Computed values

| Formula | Symmetry | Case | Theory | Result |
|---|---|---|---|---|
| trigonal BaSi2 | P-3m1 | -1.2% uniaxial strain along [0001] | DFT-PBEsol | minimum optical phonon frequency ω_min at the Γ point (imaginary modes negative) 146.7 cm⁻¹ |
| NaSr2LaSe4 | P2/m | on the lattice of NaSr2LaS4 | DFT-PBEsol | minimum optical phonon frequency ω_min at the Γ point (imaginary modes negative) 55.87 cm⁻¹ |
| RhCuAl6 | Fm-3m | - | DFT-PBEsol | minimum optical phonon frequency ω_min at the Γ point (imaginary modes negative) 76.40 cm⁻¹ |
| 3R-tantalum(IV) selenide | - | at p = 2 GPa | r2SCAN+D3(BJ) | minimum optical phonon frequency ω_min at the Γ point (imaginary modes negative) 144.5 cm⁻¹ |
| MoNb2Al9 | Fmmm | - | PET-MAD-S 1.6 (machine-learned potential) | minimum optical phonon frequency ω_min at the Γ point (imaginary modes negative) 95.26 cm⁻¹ |
| Mo2CrMn3 | R-3m | -0.5% biaxial strain in the (0001) plane | DFT-PBEsol | minimum optical phonon frequency ω_min at the Γ point (imaginary modes negative) 141.7 cm⁻¹ |
| Sn2Ge4SiC | Fmm2 | uniaxial strain ε = +0.8% along [001] | DFT-r2SCAN | minimum optical phonon frequency ω_min at the Γ point (imaginary modes negative) 83.29 cm⁻¹ |
| Sb3Se2 | R-3m | - | DFT (LDA) | minimum optical phonon frequency ω_min at the Γ point (imaginary modes negative) 49.09 cm⁻¹ |
| SrCaAsCl | R3m | - | DFT-r2SCAN | minimum optical phonon frequency ω_min at the Γ point (imaginary modes negative) 86.14 cm⁻¹; average κ_L at 300 K 1.282 W m-1 K-1; κ_ph(300 K) perpendicular to the c axis 1.480 W m-1 K-1; κ_ph ∥ c at 300 K 0.887 W m-1 K-1; Tr(κ_L)/3 at 300 K with zero isotopic mass variance 1.289 W m-1 K-1 |
| Ti2PdAl3 | R-3m | - | HISS | minimum optical phonon frequency ω_min at the Γ point (imaginary modes negative) 115.3 cm⁻¹ |
| CaSnS2 | P4/mmm | - | DFT (LDA) | minimum optical phonon frequency ω_min at the Γ point (imaginary modes negative) 57.94 cm⁻¹ |
| Lu2ScInO | P4/mmm | on the lattice of Y2ScInO | MACE-MPA-0 (machine-learned potential) | minimum optical phonon frequency ω_min at the Γ point (imaginary modes negative) 74.50 cm⁻¹ |